DFT results

DD-RSH-CAM run on rhombohedral LaAlO3 in No. 167, Ta dopant on a La site (TaLa) finished: r_min(Ta–O), charge state q = -1 = 2.11 Å, Ta off-site displacement, q = -1 = 0.91 Å
HSE06 hybrid DFT run on orthorhombic PbZrO3, Ta interstitial defect (Ta_i) (remark: this charge state isn't settled) finished: r_min(Ta–O), charge state q = +5 = 1.90 Å, r_min(Ta–O), charge state q = +3 = 1.90 Å, r_min(Ta–O), charge state q = -1 = 1.93 Å, r_min(Ta–O), charge state q = -2 = 2.01 Å